Calculated properties

Mn₂Sb₂Te₅ (P-3m1) (+1.5% [11-20] uniaxial strain) was studied in PBE+D3(BJ), where its electronic density of states near the Fermi level (within about 0.2 eV) equals 0.271 states/eV per atom, its spin polarisation in the vicinity of the Fermi level equals 12.96 %, its largest atomic spin magnetic moment equals 4.140 Bohr magnetons, its energy relative to the unstrained structure equals 0.859 meV per atom and its uniaxial stress (tension positive) equals 0.740 GPa. LiLa4AuO8 (Cmmm) was studied in LDA, where its conduction-band effective mass equals 0.54 m_e.